| compound | symmetry | case | lab value | theory | remark | result |
|---|---|---|---|---|---|---|
| TiAl3-type InPd₃ | I4/mmm, No. 139 | tin dopant on a palladium site (Sn_Pd) (site 2 of 2), 1 out of 24 | - | r2SCAN | doubtful | substitutional energy 0.33 eV |
| monoclinic NiS₄V₂(010) surface | C2/m, No. 12 | film thickness 4.8 Å | - | SevenNet-l3i5 (machine-learned potential) | - | γ_surf 0.55 J/m^2 |
| monoclinic Ag₃Ni₃O₈Te | C2/m, No. 12 | - | - | r2SCAN | doubtful: the average over energy may be far from the value at the Fermi level itself, and can even change the other way | spin polarisation of the electronic states near the Fermi level 89.63 % |
| monoclinic Ca₂CuPd₂ | C2/m, No. 12 | platinum dopant on a palladium site (Pt_Pd), 1 out of 12 | - | OFR2 | - | N(E) within ~0.4 eV of E_F 0.359 states/eV per atom |
| monoclinic BaGaSb₃Sn(010) surface | P2₁/m, No. 11 | film thickness 9.0 Å | - | HSE06 | doubtful: this k-mesh is coarse for a metal | VBM depth below vacuum 4.04 eV |
| orthorhombic Cr₂NZn | Cmcm, No. 63 | - | - | PBEsol | - | N(E) within ~0.4 eV of E_F 0.885 states/eV per atom |
| Ca2Cu3ZnGa4 | P-4m2 | Al substituting for Ga (site 3 of 3), 1 in 16 | - | r2SCAN | doubtful: the cells may differ in a second way, such as a distortion that only some of them made, so their differences needn't come from the stated change | substitutional energy 0.29 eV |
| cubic Ir₁₂ScV₃ | Im3̄m, No. 229 | - | - | PET-OMat-S (machine-learned potential) | - | enthalpy of formation -0.53 eV per atom |
| beta-BaF₆Zr(110) surface | - | film thickness 9.5 Å | - | HSE06 | - | calculated band gap E_g 8.61 eV |
| monoclinic CaIn₂Ni₂ | C2/m, No. 12 | - | - | HSE06 | - | calculated band gap E_g 0.00 eV |
| monoclinic As₂GeHg₂P₂Sn | C2, No. 5 | - | - | PBEsol | - | volume per atom 25.1 Å3/atom |
| cubic V | Fd3̄m, No. 227 | - | V (bcc, Im-3m): density = 6.1 g/cm³ | r2SCAN | - | unit-cell parameter a 6.894 Å; ρ 6.197 g/cm3; mean NN distance 2.578 Å; minimum atomic pair distance r_min 2.437 Å |